Computed values

geikielite (MgTiO3) (R-3), P substituting for O, 16.7% P by WC => net magnetic moment of the simulation cell (spin only) 1 Bohr magnetons, largest local spin magnetic moment μ_spin 0.606 Bohr magnetons
Sc2InN3 (scandium indium nitride) (P-3m1), neutral N interstitial (N(i)), under +3% of biaxial strain in the (0001) plane ({111} on the underlying cubic axes), 24-atom cell by r²SCAN => net magnetic moment of the simulation cell (spin only) 1 Bohr magnetons, largest local spin magnetic moment μ_spin 0.187 Bohr magnetons
Al2S3 (aluminum sulfide) (R-3c), neutral Al vacancy (V(Al)), 30-atom cell by PBEsol (remark: doubtful) => net magnetic moment of the simulation cell (spin only) 0.086 Bohr magnetons, largest local spin magnetic moment μ_spin 0.014 Bohr magnetons
Li2TaNbO6 (lithium tantalum niobium oxide) (R3), neutral Ta vacancy (V(Ta)), 40-atom cell by PBE => net magnetic moment of the simulation cell (spin only) 5 Bohr magnetons, largest local spin magnetic moment μ_spin 0.796 Bohr magnetons
Y2Sc2AlN5 (yttrium scandium aluminum nitride) (Cm), Sc-site Pb (Pb(Sc)) (site 1 of 2), 16.7% Pb by PBE => net magnetic moment of the simulation cell (spin only) 1 Bohr magnetons, largest local spin magnetic moment μ_spin 0.187 Bohr magnetons
SiGe5N8 (Pm), neutral N vacancy (V(N)) (site 5 of 8), 28-atom cell by r²SCAN (remark: doubtful) => net magnetic moment of the simulation cell (spin only) 0.499 Bohr magnetons, largest local spin magnetic moment μ_spin 0.077 Bohr magnetons
alpha-LiSiNO, neutral Li on the Si site (Li(Si)), 32-atom cell by PBE => net magnetic moment of the simulation cell (spin only) 3 Bohr magnetons, largest local spin magnetic moment μ_spin 0.514 Bohr magnetons
SrHfSb2Te2 (P4mm), neutral Hf-on-Sb antisite, 24-atom cell by LAK => net magnetic moment of the simulation cell (spin only) 1.001 Bohr magnetons, largest local spin magnetic moment μ_spin 0.383 Bohr magnetons
MgCoO2 (magnesium cobalt oxide) (Pc), neutral Mg vacancy (V(Mg)), 32-atom cell by r²SCAN (remark: doubtful: the moment doesn't fit the electron count, so bands are partly filled on this k-mesh) => net magnetic moment of the simulation cell (spin only) 0.703 Bohr magnetons, largest local spin magnetic moment μ_spin 2.544 Bohr magnetons
α-cristobalite SiO2, Si-site B (B(Si)), 25% B by r²SCAN => net magnetic moment of the simulation cell (spin only) 1 Bohr magnetons, largest local spin magnetic moment μ_spin 0.231 Bohr magnetons
NaBeAs (sodium beryllium arsenide) (P63/mmc), Be-site Fe (Fe(Be)), 1 in 8 by LDA (remark: doubtful: the moment doesn't fit the electron count, so bands are partly filled on this k-mesh) => net magnetic moment of the simulation cell (spin only) 3.556 Bohr magnetons, largest local spin magnetic moment μ_spin 2.747 Bohr magnetons
InGaAl2N4 (P-42m), Hg substituting for Al, 1 in 8 by LDA (remark: doubtful: the moment doesn't fit the electron count, so bands are partly filled on this k-mesh) => net magnetic moment of the simulation cell (spin only) 0.765 Bohr magnetons, largest local spin magnetic moment μ_spin 0.117 Bohr magnetons
KNaH2S2 (Pm), neutral H vacancy (site 2 of 2), 36-atom cell by PBE => net magnetic moment of the simulation cell (spin only) 1 Bohr magnetons, largest local spin magnetic moment μ_spin 0.601 Bohr magnetons
Al2TaNbN4O2 (P1), C substituting for N (site 2 of 4), 6.25% C by PBE => net magnetic moment of the simulation cell (spin only) 1 Bohr magnetons, largest local spin magnetic moment μ_spin 0.389 Bohr magnetons
2H-WSe2 (P63/mmc), neutral Se-on-W antisite, under +1% of biaxial strain in the (0001) plane, 24-atom cell by HSEsol (remark: doubtful) => net magnetic moment of the simulation cell (spin only) 0.500 Bohr magnetons, largest local spin magnetic moment μ_spin 0.095 Bohr magnetons
Y2CN3Br (Cmmm), N-site Ge (Ge(N)) (next to 4 Y), 1 in 12 by PBEsol => net magnetic moment of the simulation cell (spin only) 1 Bohr magnetons, largest local spin magnetic moment μ_spin 0.316 Bohr magnetons
wurtzite LiF, F-site S (S(F)), 1 in 18 by LDA => net magnetic moment of the simulation cell (spin only) 1 Bohr magnetons, largest local spin magnetic moment μ_spin 0.766 Bohr magnetons
Zn4S3Se (P3m1), neutral Zn vacancy (V(Zn)) (site 4 of 4), 32-atom cell by PBE+D3 (remark: doubtful: the moment doesn't fit the electron count, so bands are partly filled on this k-mesh) => net magnetic moment of the simulation cell (spin only) 0.590 Bohr magnetons, largest local spin magnetic moment μ_spin 0.095 Bohr magnetons
In2AlSb3 (indium aluminum antimonide) (P3m1), Al-site Cd (Cd(Al)), 1 in 4 by PBE (remark: doubtful) => net magnetic moment of the simulation cell (spin only) 0.056 Bohr magnetons, largest local spin magnetic moment μ_spin 0.003 Bohr magnetons
GeSi5N8 (Pm), neutral N vacancy (V(N)) (site 8 of 8), 28-atom cell by LDA (remark: doubtful) => net magnetic moment of the simulation cell (spin only) 0.481 Bohr magnetons, largest local spin magnetic moment μ_spin 0.066 Bohr magnetons
In2PN (P-4m2), P-site Ge (Ge(P)), 1 in 8 by r²SCAN (remark: doubtful) => net magnetic moment of the simulation cell (spin only) 0.259 Bohr magnetons, largest local spin magnetic moment μ_spin 0.045 Bohr magnetons
Sn3N4 (tin nitride) (I41/amd), Sn-site In (In(Sn)) (4-fold site), 1 in 12 by LDA => net magnetic moment of the simulation cell (spin only) 1 Bohr magnetons, largest local spin magnetic moment μ_spin 0.091 Bohr magnetons
K2NiO2 (I4/mmm), Ca substituting for K, under -1% of biaxial strain in the (001) plane, 1 in 10 by PBEsol => net magnetic moment of the simulation cell (spin only) 9 Bohr magnetons, largest local spin magnetic moment μ_spin 1.134 Bohr magnetons
GaAlN2 (Cm), neutral Ga vacancy (site 1 of 3), 36-atom cell by PBE => net magnetic moment of the simulation cell (spin only) 3 Bohr magnetons, largest local spin magnetic moment μ_spin 0.227 Bohr magnetons
KAuS (potassium gold sulfide) (Cmcm), S-site P (P(S)), 1 in 8 by r²SCAN => net magnetic moment of the simulation cell (spin only) 1 Bohr magnetons, largest local spin magnetic moment μ_spin 0.297 Bohr magnetons
W2SSe3 (P-3m1), neutral W vacancy (next to 6 Se), 36-atom cell by r²SCAN (remark: doubtful: the moment doesn't fit the electron count, so bands are partly filled on this k-mesh) => net magnetic moment of the simulation cell (spin only) 0.800 Bohr magnetons, largest local spin magnetic moment μ_spin 0.088 Bohr magnetons
rutile HfO2 (P42/mnm), neutral Hf vacancy, 24-atom cell by LDA => net magnetic moment of the simulation cell (spin only) 3.97 Bohr magnetons, largest local spin magnetic moment μ_spin 0.599 Bohr magnetons
Ti3GeO8 (P2/m), neutral Ti vacancy (V(Ti)) (site 1 of 2), 48-atom cell by PBE (remark: doubtful: the moment doesn't fit the electron count, so bands are partly filled on this k-mesh) => net magnetic moment of the simulation cell (spin only) 2.452 Bohr magnetons, largest local spin magnetic moment μ_spin 0.501 Bohr magnetons
GeSc2SeTe3, neutral Te vacancy (V(Te)) (site 2 of 3) in a sheet, 28-atom cell by LDA (remark: doubtful) => net magnetic moment of the simulation cell (spin only) 0.383 Bohr magnetons, largest local spin magnetic moment μ_spin 0.057 Bohr magnetons
GaAl2N3 (gallium aluminum nitride) (P63mc), neutral N vacancy (V(N)) (next to 1 Al and 3 Ga), 48-atom cell by LDA (remark: doubtful) => net magnetic moment of the simulation cell (spin only) 0.126 Bohr magnetons, largest local spin magnetic moment μ_spin 0.017 Bohr magnetons
InTe (indium telluride) (P63/mmc), In-site Cd (Cd(In)), 1 in 16 by LDA (remark: doubtful) => net magnetic moment of the simulation cell (spin only) 0.222 Bohr magnetons, largest local spin magnetic moment μ_spin 0.017 Bohr magnetons
GaAl2BAs4 (Pm), B-site Si (Si(B)), 1 in 4 by PBE (remark: doubtful: the moment doesn't fit the electron count, so bands are partly filled on this k-mesh) => net magnetic moment of the simulation cell (spin only) 0.549 Bohr magnetons, largest local spin magnetic moment μ_spin 0.059 Bohr magnetons